Q: What does SOGGA give for triclinic Sc4CSeS2 [P-1, no. 2]?
A: The DOS within ~0.4 eV of E_F is 0.332 states/eV per atom.

Task: estimate the DFT-r2SCAN result for rhombohedral TiGaBr6 [R-3, no. 148].
Answer: cell volume per atom 26.9 A^3/atom

Task: estimate the DFT-r2SCAN result for tetragonal Sc4WMn5 [P4/mmm, no. 123] (spin-restricted).
Answer: DOS within ~0.4 eV of E_F 1.776 states/eV per atom and energy referenced to the solution from a ferromagnetic initial guess 834.2 meV per Mn atom

Task: estimate the BEEF-vdW result for tetragonal MgCuP [P4/nmm, no. 129] (remark: doubtful: the gap is so narrow that the bands may be inverted).
Answer: electron effective mass 0.52 mₑ

Q: What does DFT (LDA) give for orthorhombic Li9BiSb2 [Immm, no. 71] (under biaxial strain of +0.75% in the (001) plane) (remark: doubtful)?
A: The electron effective mass is 0.37 mₑ.

Task: estimate the DFT-r2SCAN result for rhombohedral InSc2Al4N7 [R3m, no. 160].
Answer: cell volume per atom 12.3 A^3/atom

Q: What does DFT (LDA) give for monoclinic Pb2SnZnS4 [Pm, no. 6] (at a pressure of 8 GPa)?
A: The electron effective mass is 0.36 mₑ.

Task: estimate the vdW-DF2 result for rutile-type PdF2 [P4_2/mnm, no. 136] (starting from orthorhombic Pnnm).
Answer: DOS within ~0.2 eV of E_F 0.923 states/eV per atom and relative energy (rutile phase = 0) 0.020 meV per atom

Task: estimate the DFT-r2SCAN result for hexagonal Sc6ZnTe2 [P-62m, no. 189].
Answer: ΔH_f -0.72 eV per atom

Task: estimate the DFT-r2SCAN result for rhombohedral Ga6AlAsSb6 [R3m, no. 160] (under biaxial strain of -2% in the (0001) plane).
Answer: out-of-plane strain normal to (0001) 0.946 %

Q: What does DFT-PBEsol give for cubic ordered Mg0.5Zn0.5Sc2Se4 [F-43m, no. 216]?
A: The cell volume per atom is 23.7 A^3/atom.

Task: estimate the PET-OMAD-S (machine-learned potential) result for rhombohedral PbZrN2 [R-3m, no. 166].
Answer: elastic stiffness c44 60.99 GPa, VRH Poisson's ratio 0.271, isotropic aggregate V_P 5.281 km/s, S-wave velocity of the polycrystalline material 2.961 km/s and Debye temperature Θ_D from the average sound velocity 402.2 K

Q: What does DFT-r2SCAN give for rhombohedral MgCu4P2 [R-3m, no. 166] (uniaxially strained by +1% along [11-20])?
A: The length of lattice vector c is 21.00 angstrom, the ρ is 5.910 g cm⁻³, the average nearest-neighbour interatomic distance is 2.388 angstrom, the minimum distance from Mg to its nearest neighbors is 2.811 angstrom, the longest Mg bond length in the first coordination shell is 3.012 angstrom and the average lateral strain is -0.394 %.

Q: What does r²SCAN+D3(BJ) give for cubic SiCl4 [I-43m, no. 217] (at a pressure of 1 GPa)?
A: The direction-averaged hole mass m_h (harmonic mean) is 1.697 mₑ.

Task: estimate the vdW-DF result for InAl3BAs5 [Cm].
Answer: electron effective mass 0.41 mₑ

Task: estimate the GFN1-xTB (tight binding) result for tetragonal ZrSi5C6 [P-4m2, no. 115] (remark: without LO-TO splitting).
Answer: highest phonon wavenumber at q = 0 (without LO–TO splitting) 738 1/cm

Q: What does DFT-PBEsol give for tetragonal Ta4CrW3N4 [I4mm, no. 107] (under biaxial strain of -1.5% in the (001) plane)?
A: The cell volume per atom is 11.7 A^3/atom.

Task: estimate the HISS result for orthorhombic ordered Sc2Te0.75Se0.25 [Amm2, no. 38].
Answer: calculated E_g 0.00 eV

Task: estimate the DFT (LDA) result for monoclinic ordered ZnSiP1.5Sb0.5 [C2, no. 5] (constrained to the Zn2Si2As3Sb lattice).
Answer: direction-averaged hole mass m_h (harmonic mean) 0.185 mₑ

Q: What does MACE-MPA-0 (machine-learned potential) give for tetragonal NbV4Rh5 [P4/mmm, no. 123] (uniaxially strained by +2.4% along [100])?
A: The cell volume per atom is 14.3 A^3/atom.

Task: estimate the DFT-r2SCAN result for tetragonal Sn [P4_32_12, no. 96].
Answer: isotropic shear modulus μ (Hill approximation) 26.85 GPa, isotropic Young's modulus in the Voigt–Reuss–Hill (VRH) scheme 64.90 GPa, elastic stiffness c11 92.62 GPa, elastic stiffness c12 15.26 GPa and elastic stiffness c13 19.12 GPa
As measured, Sn (I41/amd) has a shear modulus of 18 GPa (cast) and a Young's modulus of 45 GPa (293 K).

Task: estimate the TM result for orthorhombic ZnPt4Ni2Pd2 [Imm2, no. 44].
Answer: calculated E_g 0.00 eV

Q: What does DFT-r2SCAN give for trigonal BaCuAlF6 [P312, no. 149] (at a pressure of 1.5 GPa)?
A: The calculated E_g^dir is 1.486 eV.

Q: What does DFT-r2SCAN give for cubic MgPtNiIn [F-43m, no. 216]?
A: The cell volume per atom is 15.6 A^3/atom.

Q: What does DFT-PBEsol give for tetragonal SrMnZnSb [P4/nmm, no. 129] (remark: not the ground state)?
A: The ρ is 5.820 g cm⁻³, the average nearest-neighbour interatomic distance is 2.791 angstrom, the a-axis length is 3.937 angstrom, the length of lattice vector c is 12.14 angstrom and the mean distance between the antimony site and the 4 closest atoms is 2.573 angstrom.

Task: estimate the MACE-MPA-0 (machine-learned potential) result for orthorhombic Ba3Sn2O7 [Cmmm, no. 65] (under biaxial strain of -0.8% in the (100) plane).
Answer: cell volume per atom 16.4 A^3/atom

Task: estimate the DFT-HSE06 result for tetragonal Sr2Ca2As2Se [I4/mmm, no. 139] (at a pressure of 1 GPa).
Answer: calculated E_g^dir 1.134 eV

Task: estimate the DFT-r2SCAN result for monoclinic Hf5TaC6 [C2/m, no. 12].
Answer: cell volume per atom 12.2 A^3/atom

Task: estimate the optB88-vdW result for orthorhombic Co5Al6 [Immm, no. 71] (remark: doubtful: it includes the strain energy of another functional's geometry).
Answer: ΔH_f -0.56 eV per atom

Q: What does HSE06+D3 give for monoclinic C2N4O4Te3 [C2/c, no. 15]?
A: The calculated E_g^dir is 1.343 eV.

Q: What does r²SCAN+D3(BJ)-ATM give for orthorhombic Hf5C4As [Immm, no. 71]?
A: The DOS within ~0.2 eV of E_F is 0.154 states/eV per atom.

Task: estimate the GLLB-SC result for C6H2F4O2 [P21/c] (+2% biaxial strain in the (010) plane).
Answer: electron effective mass 0.75 mₑ